Simulation summary

LAK ΔSCF on r2SCAN geometries run on amorphous form of InGaZnO₄, In atom (with a share of the trapped electrons; neighbours O at 2.15, 2.29, 2.32 and 2.40 Å; nearest metal Zn at 2.73 Å; 2.06 Å from the defect) at an O vacancy (charge 0; the missing O was bonded to 2 In, 1 Ga and 1 Zn; nearest metals In at 2.1 Å, Zn at 2.2 Å, In at 2.3 Å, Ga at 2.4 Å and Zn at 3.3 Å) (remark: not checked against measurements; a learned potential made the glass) finished: E_B(In 3d) − ⟨E_B(In 3d, defect-free film)⟩ = -0.51 eV
LAK ΔSCF on r2SCAN geometries run on amorphous InGaZnO_x (In/Ga/Zn molar ratio 2/1/2), nearest metal to an H on metal at an O vacancy holding two H (charge 0) (remark: not checked against measurements; a learned potential made the glass; some sites include a lasting rearrangement of the glass) finished: In 3d core-level shift (CLS) averaged over 4 In sites and referenced to the mean In binding energy in the defect-free film = -0.17 eV, minimum In 3d core-level shift (CLS) across 4 In sites, referenced to the mean In binding energy in the defect-free film = -0.39 eV, XPS binding-energy shift of In 3d from the indium average in the defect-free film (highest value among 4 sites where the probed atom is In) = -0.06 eV, 1σ spread of the In 3d core-level binding-energy shift over 4 sites where that atom is In = 0.15 eV
r2SCAN ΔSCF run on amorphous InGaZnO_x (In/Ga/Zn molar ratio 1/1/2), In atom (neighbours O at 2.08, 2.10, 2.12 and 2.12 Å; H at 1.82 Å; nearest metal In at 3.08 Å; 1.82 Å from the defect) at interstitial H (charge -1; as H on metal; nearest metals In at 1.8 Å, In at 1.9 Å, Zn at 2.2 Å, Zn at 2.9 Å and Zn at 3.2 Å) (remark: not checked against measurements; a learned potential made the glass; usually not the lowest form at this charge; includes a lasting rearrangement of the glass; without the cell's charged background, about 0.2 eV higher per unit of positive charge) finished: E_B(In 3d) − ⟨E_B(In 3d, defect-free film)⟩ = -0.45 eV
HSE06 ΔSCF on r2SCAN geometries run on amorphous InGaZnO_x (In/Ga/Zn molar ratio 3/1/2), In atom (with a share of the trapped electrons; neighbours O at 2.11, 2.13 and 2.25 Å; nearest metal Zn at 2.76 Å; 2.4 Å from the defect) at interstitial H (charge -1; as a hydroxyl; nearest metals Zn at 2.2 Å, In at 2.4 Å, In at 2.6 Å, In at 2.7 Å and Ga at 3.0 Å) (remark: not checked against measurements; a learned potential made the glass; metals trap two of the electrons, and in HSE06 such forms are almost never as stable as charge +1; without the cell's charged background, about 0.2 eV higher per unit of positive charge) finished: E_B(In 3d) − ⟨E_B(In 3d, defect-free film)⟩ = -0.65 eV
HSE06 ΔSCF on r2SCAN geometries run on amorphous InGaZnO_x (In/Ga/Zn molar ratio 3/2/1), nearest metal to an H on metal at interstitial H (charge -1) (remark: not checked against measurements; a learned potential made the glass; without the cell's charged background, about 0.2 eV higher per unit of positive charge; some sites aren't minima in HSE06; most sites probably have a lower form) finished: In 3d core-level shift (CLS) averaged over 4 In sites and referenced to the mean In binding energy in the defect-free film = -0.34 eV, minimum In 3d core-level shift (CLS) across 4 In sites, referenced to the mean In binding energy in the defect-free film = -0.52 eV, XPS binding-energy shift of In 3d from the indium average in the defect-free film (highest value among 4 sites where the probed atom is In) = 0.03 eV
r2SCAN ΔSCF run on amorphous InGaZnO_x (In/Ga/Zn molar ratio 1/3/6), In atom (with a share of the trapped electrons; neighbours O at 2.14, 2.20, 2.27 and 2.35 Å; nearest metal Zn at 2.58 Å; 3.4 Å from the defect) at an O vacancy holding one H (charge -1; as H on metal; the missing O was bonded to 1 In, 1 Ga and 1 Zn; nearest metals Ga at 2.1 Å, Zn at 2.3 Å, Zn at 3.1 Å, In at 3.4 Å and Zn at 3.5 Å) (remark: not checked against measurements; a learned potential made the glass; it may ionize in a larger cell; metals trap two of the electrons, and in HSE06 such forms are almost never as stable as charge +1; without the cell's charged background, about 0.2 eV higher per unit of positive charge) finished: E_B(In 3d) − ⟨E_B(In 3d, defect-free film)⟩ = -0.88 eV
r2SCAN ΔSCF run on indium gallium oxide (amorphous, 2 In per 1 Ga), In atom (neighbours O at 2.07, 2.10, 2.18, 2.24 and 2.26 Å; nearest metal Ga at 3.08 Å; 3.68 Å from the defect) at interstitial H (charge +1; as a hydroxyl; nearest metals Ga at 2.3 Å, Ga at 2.5 Å, In at 2.7 Å, In at 3.1 Å and In at 3.3 Å) (remark: not checked against measurements; a learned potential made the glass; includes a lasting rearrangement of the glass; without the cell's charged background, about 0.2 eV higher per unit of positive charge) finished: E_B(In 3d) − ⟨E_B(In 3d, defect-free film)⟩ = 0.45 eV
HSE06 ΔSCF on r2SCAN geometries run on amorphous In-Ga-Zn oxide (In:Ga:Zn = 1:1:4), In atom (neighbours O at 2.08, 2.10, 2.14, 2.18 and 2.41 Å; nearest metal Zn at 3.23 Å; 2.12 Å from the defect) at an O vacancy (charge +2; the missing O was bonded to 1 In, 1 Ga and 1 Zn; nearest metals Ga at 1.9 Å, In at 2.1 Å, Zn at 2.3 Å, Zn at 3.2 Å and Zn at 3.3 Å) (remark: not checked against measurements; a learned potential made the glass; includes a lasting rearrangement of the glass; without the cell's charged background, about 0.2 eV higher per unit of positive charge) finished: E_B(In 3d) − ⟨E_B(In 3d, defect-free film)⟩ = 0.55 eV
r2SCAN ΔSCF run on amorphous InGaZnO_x (In/Ga/Zn molar ratio 3/1/1), In atom (neighbours O at 2.18, 2.19, 2.21, 2.23 and 2.34 Å; H at 1.86 Å; nearest metal Zn at 3.02 Å; 1.86 Å from the defect) at interstitial H (charge -1; as H on metal; nearest metals In at 1.9 Å, In at 2.1 Å, In at 2.9 Å, In at 3.2 Å and In at 3.7 Å) (remark: not checked against measurements; a learned potential made the glass; usually not the lowest form at this charge; includes a lasting rearrangement of the glass; without the cell's charged background, about 0.2 eV higher per unit of positive charge) finished: E_B(In 3d) − ⟨E_B(In 3d, defect-free film)⟩ = -0.04 eV
r2SCAN ΔSCF on HSE06 geometries run on non-crystalline Al₂O₃ layer over a non-crystalline In₃GaZn₂O₈ underlayer, In atom (bonded to 5 O at 2.10 to 2.20 Å; 0.6 Å into the amorphous Al2O3 from the interface) in a stack (remark: atoms' shifts narrowly missed their lab check; one small model of the interface; includes this model's interface dipole) finished: In 3d binding energy shift relative to the average inside the amorphous In₃GaZn₂O₈ = 0.39 eV
r2SCAN ΔSCF run on amorphous InGaZnO_x (In/Ga/Zn molar ratio 2/1/3), In atom (with a share of the trapped electrons; neighbours O at 2.08, 2.17, 2.21 and 2.29 Å; nearest metal In at 2.82 Å; 2.67 Å from the defect) at interstitial H (charge -1; as a hydroxyl; nearest metals Zn at 2.4 Å, Ga at 2.5 Å, In at 2.7 Å, In at 2.7 Å and In at 2.7 Å) (remark: not checked against measurements; a learned potential made the glass; metals trap two of the electrons, and in HSE06 such forms are almost never as stable as charge +1; includes a lasting rearrangement of the glass; without the cell's charged background, about 0.2 eV higher per unit of positive charge) finished: E_B(In 3d) − ⟨E_B(In 3d, defect-free film)⟩ = -0.09 eV
LAK ΔSCF on r2SCAN geometries run on amorphous InGaZnO_x (In/Ga/Zn molar ratio 1/3/2), In atom (with a share of the trapped electrons; neighbours O at 2.07, 2.18, 2.26 and 2.29 Å; nearest metal Ga at 2.70 Å; 1.71 Å from the defect) at an O vacancy (charge 0; the missing O was bonded to 2 In and 1 Ga; nearest metals Ga at 1.6 Å, In at 1.7 Å, In at 2.2 Å, Zn at 2.7 Å and Ga at 2.7 Å) (remark: not checked against measurements; a learned potential made the glass) finished: E_B(In 3d) − ⟨E_B(In 3d, defect-free film)⟩ = 0.10 eV
HSE06 ΔSCF on r2SCAN geometries run on indium zinc oxide (amorphous, 1 In per 3 Zn), In atom (with a share of the trapped electrons; neighbours O at 2.16, 2.19, 2.22 and 2.28 Å; nearest metal Zn at 2.77 Å; 1.89 Å from the defect) at an O vacancy (charge 0; the missing O was bonded to 2 In and 2 Zn; nearest metals Zn at 1.5 Å, In at 1.9 Å, In at 2.4 Å, Zn at 2.6 Å and Zn at 3.0 Å) (remark: not checked against measurements; a learned potential made the glass; it may ionize in a larger cell; includes a lasting rearrangement of the glass) finished: E_B(In 3d) − ⟨E_B(In 3d, defect-free film)⟩ = -0.61 eV
r2SCAN ΔSCF run on amorphous In-Ga-Zn oxide (In:Ga:Zn = 5:1:6), In atom (with a share of the trapped electrons; neighbours O at 2.07, 2.11 and 2.14 Å; H at 2.40 Å; nearest metal In at 2.79 Å; 2.09 Å from the defect) at an O vacancy holding one H (charge -1; as H on metal; the missing O was bonded to 2 In and 2 Zn; nearest metals Zn at 2.0 Å, Zn at 2.1 Å, In at 2.1 Å, In at 2.3 Å and In at 3.7 Å) (remark: not checked against measurements; a learned potential made the glass; metals trap two of the electrons, and in HSE06 such forms are almost never as stable as charge +1; includes a lasting rearrangement of the glass; without the cell's charged background, about 0.2 eV higher per unit of positive charge) finished: E_B(In 3d) − ⟨E_B(In 3d, defect-free film)⟩ = -0.16 eV
LAK ΔSCF on r2SCAN geometries run on amorphous InGaZnO_x (In/Ga/Zn molar ratio 4/1/1), In atom (neighbours O at 2.13, 2.17, 2.21, 2.22, 2.23 and 2.25 Å; nearest metal Zn at 3.07 Å; 2.38 Å from the defect) at interstitial H (charge +1; as a hydroxyl; nearest metals In at 2.4 Å, In at 2.6 Å, In at 2.7 Å, Zn at 2.7 Å and In at 3.1 Å) (remark: not checked against measurements; a learned potential made the glass; without the cell's charged background, about 0.2 eV higher per unit of positive charge) finished: E_B(In 3d) − ⟨E_B(In 3d, defect-free film)⟩ = 0.34 eV
HSE06 ΔSCF run on a-SiO₂/a-InGaZnO₄ stack (model 2), In atom (bonded to 1 N at 2.12 Å and 5 O at 2.13 to 2.31 Å; bonded to the added N; 1.8 Å into the amorphous InGaZnO4 from the interface) at N on O's site with added H (charge 0; 0.6 Å into the amorphous InGaZnO4 from the interface) in a stack (remark: atoms' shifts narrowly missed their lab check; one small model of the interface) finished: ΔBE(In 3d) vs. the interior mean of defect-free amorphous InGaZnO₄ = -0.03 eV
r2SCAN ΔSCF run on indium gallium oxide (amorphous, 1 In per 1 Ga), metal with a share of the trapped electrons at interstitial H (charge -1; with two electrons trapped on metals) (remark: not checked against measurements; a learned potential made the glass; without the cell's charged background, about 0.2 eV higher per unit of positive charge; some sites may ionize in a larger cell; some sites aren't minima in HSE06; most sites include a lasting rearrangement of the glass; most sites are probably less stable than at charge +1) finished: In 3d core-level shift (CLS) averaged over 23 In sites and referenced to the mean In binding energy in the defect-free film = -0.54 eV, minimum In 3d core-level shift (CLS) across 23 In sites, referenced to the mean In binding energy in the defect-free film = -0.98 eV, XPS binding-energy shift of In 3d from the indium average in the defect-free film (highest value among 23 sites where the probed atom is In) = -0.08 eV, ΔE_B(In 3d) relative to the In average in the defect-free film (mean of the 5 sites coordinated to 3 O) = -0.63 eV, ΔE_B(In 3d) relative to the In average in the defect-free film (mean of the 9 sites coordinated to 4 O) = -0.52 eV, ΔE_B(In 3d) relative to the In average in the defect-free film (mean of the 8 sites coordinated to 5 O) = -0.52 eV
LAK ΔSCF on r2SCAN geometries run on amorphous In-Ga-Zn oxide (In:Ga:Zn = 10:1:1), In atom (with a share of the trapped electrons; neighbours O at 2.10, 2.12, 2.15 and 2.28 Å; nearest metal In at 2.87 Å; 1.85 Å from the defect) at an O vacancy (charge 0; the missing O was bonded to 3 In; nearest metals In at 1.5 Å, In at 1.9 Å, In at 2.6 Å, In at 3.0 Å and In at 3.5 Å) (remark: not checked against measurements; a learned potential made the glass) finished: E_B(In 3d) − ⟨E_B(In 3d, defect-free film)⟩ = -0.15 eV
HSE06 ΔSCF on r2SCAN geometries run on amorphous InGaZnO_x (In/Ga/Zn molar ratio 2/1/1), nearest metal to an H on metal at interstitial H (charge -1) (remark: not checked against measurements; a learned potential made the glass; without the cell's charged background, about 0.2 eV higher per unit of positive charge; some sites include a lasting rearrangement of the glass; most sites probably have a lower form) finished: minimum In 3d core-level shift (CLS) across 10 In sites, referenced to the mean In binding energy in the defect-free film = -0.57 eV, XPS binding-energy shift of In 3d from the indium average in the defect-free film (highest value among 10 sites where the probed atom is In) = 0.28 eV, In 3d core-level binding energy shift relative to the In average in the defect-free film, averaged over the 3 sites bonded to 4 O and 1 H = -0.33 eV, In 3d core-level binding energy shift relative to the In average in the defect-free film, averaged over the 6 sites bonded to 5 O and 1 H = -0.19 eV, Zn 2p core-level shift (CLS) averaged over 10 Zn sites and referenced to the mean Zn binding energy in the defect-free film = -0.12 eV, minimum Zn 2p core-level shift (CLS) across 10 Zn sites, referenced to the mean Zn binding energy in the defect-free film = -0.56 eV
r2SCAN ΔSCF run on amorphous In-Ga-Zn oxide (In:Ga:Zn = 2:2:1), In atom (with a share of the trapped electrons; neighbours O at 2.15, 2.18, 2.27, 2.31 and 2.39 Å; nearest metal In at 2.83 Å; 2.74 Å from the defect) at interstitial H (charge -1; as a hydroxyl; nearest metals Ga at 2.4 Å, In at 2.6 Å, In at 2.7 Å, In at 3.2 Å and In at 3.2 Å) (remark: not checked against measurements; a learned potential made the glass; metals trap two of the electrons, and in HSE06 such forms are almost never as stable as charge +1; includes a lasting rearrangement of the glass; without the cell's charged background, about 0.2 eV higher per unit of positive charge) finished: E_B(In 3d) − ⟨E_B(In 3d, defect-free film)⟩ = -0.39 eV
LAK ΔSCF on r2SCAN geometries run on amorphous form of In₂O₃, In atom (neighbours O at 2.13, 2.24, 2.24, 2.24 and 2.36 Å; H at 1.78 Å; nearest metal In at 3.16 Å; 1.78 Å from the defect) at an O vacancy holding two H (charge 0; as two H on metals; the missing O was bonded to 4 In; nearest metals In at 1.8 Å, In at 2.4 Å, In at 2.5 Å, In at 3.1 Å and In at 3.7 Å) (remark: not checked against measurements; a learned potential made the glass) finished: E_B(In 3d) − ⟨E_B(In 3d, defect-free film)⟩ = -0.32 eV
r2SCAN ΔSCF run on amorphous In-Zn oxide (In:Zn = 1:5), In atom (with a share of the trapped electrons; neighbours O at 2.13, 2.14, 2.17 and 2.20 Å; nearest metal Zn at 2.68 Å; 2.29 Å from the defect) at an O vacancy (charge 0; the missing O was bonded to 1 In and 4 Zn; nearest metals Zn at 1.7 Å, Zn at 1.7 Å, In at 2.3 Å, Zn at 2.3 Å and Zn at 2.4 Å) (remark: not checked against measurements; a learned potential made the glass; it may ionize in a larger cell) finished: E_B(In 3d) − ⟨E_B(In 3d, defect-free film)⟩ = -0.31 eV
PBEsol ΔSCF on HSE06 geometries run on non-crystalline HfO₂ layer over a non-crystalline InGa₃Zn₂O₈ underlayer, In atom (bonded to 5 O at 2.04 to 2.19 Å; 3.1 Å from the defect's centre; 3.4 Å into the amorphous InGa3Zn2O8 from the interface) at C on O's site with added H (charge +4; spin moment 1 μB; 1.0 Å into the amorphous InGa3Zn2O8 from the interface) in a stack (remark: atoms' shifts narrowly missed their lab check; one small model of the interface; the mean of any spin-split line; includes a wider rearrangement of the stack; atoms move off their sites; a lower structure may be missing) finished: ΔBE (In 3d, same atom, with defect minus without) = 0.55 eV
HSE06 ΔSCF on r2SCAN geometries run on indium gallium oxide (amorphous, 1 In per 2 Ga), In atom (neighbours O at 2.10, 2.14, 2.16, 2.18, 2.19 and 2.27 Å; nearest metal Ga at 3.10 Å; 3.06 Å from the defect) at interstitial H (charge +1; as a hydroxyl; nearest metals Ga at 2.4 Å, Ga at 2.5 Å, In at 2.6 Å, In at 2.9 Å and In at 3.1 Å) (remark: not checked against measurements; a learned potential made the glass; without the cell's charged background, about 0.2 eV higher per unit of positive charge) finished: E_B(In 3d) − ⟨E_B(In 3d, defect-free film)⟩ = -0.14 eV
HSE06 ΔSCF on r2SCAN geometries run on indium gallium oxide (amorphous, 3 In per 1 Ga), In atom (with a share of the trapped electrons; neighbours O at 2.15, 2.21, 2.32, 2.44 and 2.62 Å; nearest metal Ga at 2.66 Å; 1.79 Å from the defect) at an O vacancy (charge 0; the missing O was bonded to 3 In and 1 Ga; nearest metals Ga at 1.5 Å, In at 1.8 Å, In at 2.4 Å, In at 3.3 Å and Ga at 3.3 Å) (remark: not checked against measurements; a learned potential made the glass) finished: E_B(In 3d) − ⟨E_B(In 3d, defect-free film)⟩ = -0.14 eV
r2SCAN ΔSCF on HSE06 geometries run on In₀.₅Al₀.₅As grown pseudomorphically on In₀.₅Ga₀.₅As(001), In atom (bonded to 4 As at 2.62 Å; 0.7 Å into the In0.5Al0.5As from the interface) in a stack (remark: atoms' shifts narrowly missed their lab check; one small model of the interface; the alloy is an ordered stand-in; includes this model's interface dipole) finished: In 3d CLS vs. mean BE inside In₀.₅Ga₀.₅As = 0.06 eV
PBEsol ΔSCF on r2SCAN geometries run on CuAu-I ordered In₀.₅Ga₀.₅As [P4̄m2], Zr(Ga), In and Ga in alternate (001) planes (the real alloy is mostly random), charge +1, atom: In with 4 As at 2.62 to 2.65 Å, 4.2 Å from the defect (remark: such values missed their lab check, which had only other elements; one k-point can split like atoms by about 0.3 eV) finished: In 3d BE shift vs. pristine crystal = 0.23 eV
r2SCAN ΔSCF run on indium zinc oxide (amorphous, 5 In per 1 Zn), In atom (neighbours O at 2.12, 2.15, 2.20, 2.21 and 2.30 Å; nearest metal In at 3.16 Å; 3.34 Å from the defect) at an O vacancy (charge +2; the missing O was bonded to 3 In; nearest metals In at 2.0 Å, In at 2.3 Å, In at 2.7 Å, In at 3.2 Å and In at 3.3 Å) (remark: not checked against measurements; a learned potential made the glass; without the cell's charged background, about 0.2 eV higher per unit of positive charge) finished: E_B(In 3d) − ⟨E_B(In 3d, defect-free film)⟩ = 0.52 eV
HSE06 ΔSCF on r2SCAN geometries run on amorphous In-Zn oxide (In:Zn = 1:2), In atom (neighbours O at 2.14, 2.17, 2.19, 2.24, 2.25 and 2.36 Å; nearest metal In at 3.13 Å; 2.77 Å from the defect) at interstitial H (charge +1; as a hydroxyl; nearest metals Zn at 2.3 Å, Zn at 2.4 Å, In at 2.4 Å, Zn at 2.4 Å and In at 2.8 Å) (remark: not checked against measurements; a learned potential made the glass; without the cell's charged background, about 0.2 eV higher per unit of positive charge) finished: E_B(In 3d) − ⟨E_B(In 3d, defect-free film)⟩ = 0.32 eV
LAK ΔSCF on r2SCAN geometries run on amorphous InGaZnO_x (In/Ga/Zn molar ratio 1/2/1), In atom (with a share of the trapped electrons; neighbours O at 2.23, 2.24 and 2.33 Å; nearest metal Zn at 3.00 Å; 2.3 Å from the defect) at an O vacancy holding one H (charge -1; as H on metal; the missing O was bonded to 3 In and 1 Ga; nearest metals Ga at 2.3 Å, In at 2.3 Å, In at 2.4 Å, In at 2.5 Å and Zn at 3.1 Å) (remark: not checked against measurements; a learned potential made the glass; it may ionize in a larger cell; metals trap two of the electrons, and in HSE06 such forms are almost never as stable as charge +1; includes a lasting rearrangement of the glass; without the cell's charged background, about 0.2 eV higher per unit of positive charge) finished: E_B(In 3d) − ⟨E_B(In 3d, defect-free film)⟩ = -0.61 eV
HSE06 ΔSCF on r2SCAN geometries run on amorphous InGaZnO_x (In/Ga/Zn molar ratio 1/4/1), In atom (with a share of the trapped electrons; neighbours O at 2.09, 2.14, 2.24, 2.31 and 2.59 Å; nearest metal In at 2.82 Å; 3.92 Å from the defect) at interstitial H (charge -1; as a hydroxyl; nearest metals Ga at 2.4 Å, Ga at 2.5 Å, In at 2.6 Å, Ga at 2.7 Å and In at 2.9 Å) (remark: not checked against measurements; a learned potential made the glass; metals trap two of the electrons, and in HSE06 such forms are almost never as stable as charge +1; includes a lasting rearrangement of the glass; without the cell's charged background, about 0.2 eV higher per unit of positive charge) finished: E_B(In 3d) − ⟨E_B(In 3d, defect-free film)⟩ = -0.49 eV